With r2SCAN + Landauer transport, we obtain for C at the asymmetric 35.4° grain boundary (1 -4 1)/(-11 -4 5) (Σ27) in bcc Mo (lowest-energy solute arrangement identified, 1.58 per nm²) (remark: this method missed its lab check on pure metals' clean boundaries; the solute changed the boundary's structure) an excess specific resistance relative to the clean boundary of 0.036 fΩ m², an areal resistance of 0.980 fΩ m², an average reflection probability R for electrons incident from the (1 -4 1) grain of 54.8 %, an average reflection probability R for electrons incident from the (-11 -4 5) grain of 54.1 % and a G/A (Landauer) of 0.5554 ×10¹⁵ S/m².
With LAK + Landauer transport, we obtain for hcp Ru asymmetric 70° GB (10 -6 -4 1)/(8 -6 -2 -9) with interstitial C (number 9 of 94 candidate sites, most stable first, ranked by a machine-learned force field, solute areal density 0.99 nm⁻²) (remark: the same calculation in r2SCAN missed its lab check on pure metals' clean boundaries) an excess specific resistance relative to the clean boundary of 0.012 fΩ m², an areal resistance of 0.777 fΩ m², an average reflection probability R for electrons incident from the (10 -6 -4 1) grain of 52.3 %, an average reflection probability R for electrons incident from the (8 -6 -2 -9) grain of 58.0 % and a G/A (Landauer) of 0.7090 ×10¹⁵ S/m².
Calculations on Ni at the Σ3 (112) symmetric tilt boundary with a [1-10] tilt axis in fcc copper (substituted for Cu, areal solute concentration 6.39 atoms/nm²) with LAK + Landauer transport (remark: the same calculation in r2SCAN missed its lab check on pure metals' clean boundaries; the solute hardly binds there; the solute's site lies off the boundary plane; may not be converged) yield an excess specific resistance relative to the clean boundary of 0.085 fΩ m², an areal resistance of 0.194 fΩ m², a R̄ of 17.9 % and a G/A (Landauer) of 0.9238 ×10¹⁵ S/m².